First-principles data

CrCo4 in I4/m / r²SCAN (remark: doubtful) / enthalpy of formation: 0.1 eV/atom
CdFeRhSc in F-43m / r²SCAN / mean atomic volume: 16 Å^3/atom